Computed values

r2SCAN with spin–orbit coupling + Boltzmann transport with a constant mean free path predicts that Zn5Rh8B4 (Cmmm) (r2SCAN-relaxed structure, c < a < b) (remark: the same calculation in r2SCAN missed its lab check; so anisotropic that a polycrystal's value can lie far from the mean) has a n_H(295 K) from the magnitude of the mean Hall coefficient of 4.23 ×10²² cm⁻³ and a carrier Hall mobility normalised to a mean free path of 1 nm at 295 K of 0.777 cm² V⁻¹ s⁻¹.

LAK + Boltzmann transport with a constant mean free path predicts that PdZr2Sb3 (P-4m2) (crystal structure from r2SCAN) (remark: the same calculation in r2SCAN missed its lab check; so anisotropic that a polycrystal's value can lie far from the mean) has a n_H(295 K) from the magnitude of the mean Hall coefficient of 1.87 ×10²² cm⁻³ and a carrier Hall mobility normalised to a mean free path of 1 nm at 295 K of 1.65 cm² V⁻¹ s⁻¹.

PBEsol + Boltzmann transport with a constant mean free path predicts that Zr3O (P6_322) (crystal structure from r2SCAN) (remark: the same calculation in r2SCAN missed its lab check; so anisotropic that a polycrystal's value can lie far from the mean) has a n_H(295 K) from the magnitude of the mean Hall coefficient of 1.86 ×10²² cm⁻³ and a carrier Hall mobility normalised to a mean free path of 1 nm at 295 K of 1.77 cm² V⁻¹ s⁻¹.

HSE06 + Boltzmann transport with a constant mean free path gives Pd2Y3 (R-3) (crystal structure from r2SCAN) (remark: the same calculation in r2SCAN missed its lab check; a lower, magnetic state may exist) a n_H(295 K) from the magnitude of the mean Hall coefficient of 8.70 ×10²² cm⁻³ and a carrier Hall mobility normalised to a mean free path of 1 nm at 295 K of 0.250 cm² V⁻¹ s⁻¹.

r2SCAN with spin–orbit coupling + Boltzmann transport with a constant mean free path gives TlAu5K3 (Imma) (relaxed using the r2SCAN functional, a the shortest axis and b the longest) (remark: the same calculation in r2SCAN missed its lab check) a n_H(295 K) from the magnitude of the mean Hall coefficient of 0.401 ×10²² cm⁻³ and a carrier Hall mobility normalised to a mean free path of 1 nm at 295 K of 3.60 cm² V⁻¹ s⁻¹.

PBEsol + Boltzmann transport with a constant mean free path predicts that Ir2Mg (P6_3/mmc) (crystal structure from r2SCAN) (remark: the same calculation in r2SCAN missed its lab check) has a n_H(295 K) from the magnitude of the mean Hall coefficient of 2.50 ×10²² cm⁻³ and a carrier Hall mobility normalised to a mean free path of 1 nm at 295 K of 2.27 cm² V⁻¹ s⁻¹.

r2SCAN + Boltzmann transport with a constant mean free path predicts that Os2B3 (P6_3/mmc) (crystal structure from r2SCAN) (remark: this method missed its lab check) has a n_H(295 K) from the magnitude of the mean Hall coefficient of 2.02 ×10²² cm⁻³ and a carrier Hall mobility normalised to a mean free path of 1 nm at 295 K of 1.96 cm² V⁻¹ s⁻¹.

LAK + Boltzmann transport with a constant mean free path predicts that InPdCa (Pnma) (after r2SCAN structural relaxation, unit cell with b < a < c) (remark: the same calculation in r2SCAN missed its lab check; so anisotropic that a polycrystal's value can lie far from the mean) has a n_H(295 K) from the magnitude of the mean Hall coefficient of 3.07 ×10²² cm⁻³ and a carrier Hall mobility normalised to a mean free path of 1 nm at 295 K of 1.19 cm² V⁻¹ s⁻¹.

HSE06 + Boltzmann transport with a constant mean free path predicts that LaTe2 (Pma2) (r2SCAN structure, axes b < a < c) (remark: the same calculation in r2SCAN missed its lab check; without dispersion, so weakly bound layers or chains may lie too far apart; its Fermi surface is small, so slight doping could change this greatly; so anisotropic that a polycrystal's value can lie far from the mean) has a n_H(295 K) from the magnitude of the mean Hall coefficient of 0.00701 ×10²² cm⁻³ and a carrier Hall mobility normalised to a mean free path of 1 nm at 295 K of 9.39 cm² V⁻¹ s⁻¹.

LAK + Boltzmann transport with a constant mean free path gives NiAs-type BiPt (crystal structure from r2SCAN) (remark: the same calculation in r2SCAN missed its lab check) a n_H(295 K) from the magnitude of the mean Hall coefficient of 4.74 ×10²² cm⁻³ and a carrier Hall mobility normalised to a mean free path of 1 nm at 295 K of 1.32 cm² V⁻¹ s⁻¹.

PBEsol + Boltzmann transport with a constant mean free path predicts that hexagonal Pd2As (crystal structure from r2SCAN) (remark: the same calculation in r2SCAN missed its lab check) has a n_H(295 K) from the magnitude of the mean Hall coefficient of 11.5 ×10²² cm⁻³ and a carrier Hall mobility normalised to a mean free path of 1 nm at 295 K of 0.380 cm² V⁻¹ s⁻¹.

HSE06 + Boltzmann transport with a constant mean free path gives filled skutterudite Fe4LaP12 (crystal structure from r2SCAN) (remark: the same calculation in r2SCAN missed its lab check) a n_H(295 K) from the magnitude of the mean Hall coefficient of 2.79 ×10²² cm⁻³ and a carrier Hall mobility normalised to a mean free path of 1 nm at 295 K of 0.509 cm² V⁻¹ s⁻¹.

HSE06 + Boltzmann transport with a constant mean free path gives Bi2Pd5 (C2/m) (r2SCAN-relaxed structure, b < c < a) (remark: the same calculation in r2SCAN missed its lab check) a n_H(295 K) from the magnitude of the mean Hall coefficient of 12.3 ×10²² cm⁻³ and a carrier Hall mobility normalised to a mean free path of 1 nm at 295 K of 0.278 cm² V⁻¹ s⁻¹.

PBEsol + Boltzmann transport with a constant mean free path predicts that B2 BeTi (crystal structure from r2SCAN) (remark: the same calculation in r2SCAN missed its lab check) has a n_H(295 K) from the magnitude of the mean Hall coefficient of 0.375 ×10²² cm⁻³ and a carrier Hall mobility normalised to a mean free path of 1 nm at 295 K of 5.07 cm² V⁻¹ s⁻¹.

r2SCAN with spin–orbit coupling + Boltzmann transport with a constant mean free path gives Zr5Ge3 (P6_3/mcm) (crystal structure from r2SCAN) (remark: the same calculation in r2SCAN missed its lab check) a n_H(295 K) from the magnitude of the mean Hall coefficient of 3.18 ×10²² cm⁻³ and a carrier Hall mobility normalised to a mean free path of 1 nm at 295 K of 0.771 cm² V⁻¹ s⁻¹.

HSE06 + Boltzmann transport with a constant mean free path gives Sn2NiLa (Cmcm) (relaxed using the r2SCAN functional, a the shortest axis and b the longest) (remark: the same calculation in r2SCAN missed its lab check) a n_H(295 K) from the magnitude of the mean Hall coefficient of 1.86 ×10²² cm⁻³ and a carrier Hall mobility normalised to a mean free path of 1 nm at 295 K of 1.87 cm² V⁻¹ s⁻¹.

r2SCAN + Boltzmann transport with a constant mean free path gives PdSr2 (Pnma) (after r2SCAN structural relaxation, unit cell with b < a < c) (remark: this method missed its lab check; the bands' parts of the mean Hall coefficient nearly cancel, so unequal scattering could change even its sign) a n_H(295 K) from the magnitude of the mean Hall coefficient of 0.604 ×10²² cm⁻³ and a carrier Hall mobility normalised to a mean free path of 1 nm at 295 K of 2.44 cm² V⁻¹ s⁻¹.

r2SCAN with spin–orbit coupling + Boltzmann transport with a constant mean free path gives Al2Nb3N (P4_132) (crystal structure from r2SCAN) (remark: the same calculation in r2SCAN missed its lab check) a n_H(295 K) from the magnitude of the mean Hall coefficient of 0.429 ×10²² cm⁻³ and a carrier Hall mobility normalised to a mean free path of 1 nm at 295 K of 3.83 cm² V⁻¹ s⁻¹.

PBEsol + Boltzmann transport with a constant mean free path predicts that Pb5Rh4 (Fmmm) (r2SCAN-optimized geometry with lattice parameters a < b < c) (remark: the same calculation in r2SCAN missed its lab check) has a n_H(295 K) from the magnitude of the mean Hall coefficient of 1.70 ×10²² cm⁻³ and a carrier Hall mobility normalised to a mean free path of 1 nm at 295 K of 1.38 cm² V⁻¹ s⁻¹.

r2SCAN with spin–orbit coupling + Boltzmann transport with a constant mean free path gives Bi2Pt (Pbca) (r2SCAN-optimized geometry with lattice parameters a < b < c) (remark: the same calculation in r2SCAN missed its lab check; without dispersion, so weakly bound layers or chains may lie too far apart) a n_H(295 K) from the magnitude of the mean Hall coefficient of 0.198 ×10²² cm⁻³ and a carrier Hall mobility normalised to a mean free path of 1 nm at 295 K of 4.34 cm² V⁻¹ s⁻¹.

HSE06 + Boltzmann transport with a constant mean free path gives ordered ZrSb0.5P0.5 (P6_3/mmc) (crystal structure from r2SCAN) (remark: the same calculation in r2SCAN missed its lab check) a n_H(295 K) from the magnitude of the mean Hall coefficient of 0.446 ×10²² cm⁻³ and a carrier Hall mobility normalised to a mean free path of 1 nm at 295 K of 3.54 cm² V⁻¹ s⁻¹.

r2SCAN + Boltzmann transport with a constant mean free path predicts that TlLu3C (Pm-3m) (crystal structure from r2SCAN) (remark: this method missed its lab check; its Fermi surface is small, so slight doping could change this greatly) has a n_H(295 K) from the magnitude of the mean Hall coefficient of 0.0367 ×10²² cm⁻³ and a carrier Hall mobility normalised to a mean free path of 1 nm at 295 K of 8.19 cm² V⁻¹ s⁻¹.

LAK + Boltzmann transport with a constant mean free path predicts that buckhornite (AuBiPb2Te2S3) (relaxed using the r2SCAN functional, a the shortest axis and b the longest) (remark: the same calculation in r2SCAN missed its lab check; without dispersion, so weakly bound layers or chains may lie too far apart; so anisotropic that a polycrystal's value can lie far from the mean; numerically unsure, as it hardly conducts in one direction) has a n_H(295 K) from the magnitude of the mean Hall coefficient of 1.47 ×10²² cm⁻³.

LAK + Boltzmann transport with a constant mean free path gives α-ThSi2-type LaGe2 (crystal structure from r2SCAN) (remark: the same calculation in r2SCAN missed its lab check) a n_H(295 K) from the magnitude of the mean Hall coefficient of 1.17 ×10²² cm⁻³ and a carrier Hall mobility normalised to a mean free path of 1 nm at 295 K of 2.96 cm² V⁻¹ s⁻¹.